Computed values

HSE run on aluminum dangling bond with three N neighbours plus an added F atom, near the interface of Si3N4 grown on the polar faces of Al0.25Ga0.75N, within Al0.25Ga0.75N at 0.7 Å from interface 1, formed by Si3N4 and the metal-polar (0001) surface of Al0.25Ga0.75N (remark: one site in one model; the site was built around H, so may be tight; a lower structure may be missing; not checked against measurements) finished: binding energy with respect to atomic F (positive = exothermic binding), q = 0 → 0 = 6.73 eV, binding energy (BE) relative to gas-phase atomic F (EF − E_VBM = 0 in Al0.25Ga0.75N, positive means bound) = 3.53 eV, E_bind(F) (isolated-atom reference, exothermic positive, EF at midgap of Al0.25Ga0.75N) = 5.39 eV, binding energy relative to an isolated F atom with the Fermi level at the conduction band minimum of Al0.25Ga0.75N (positive = bound) = 6.73 eV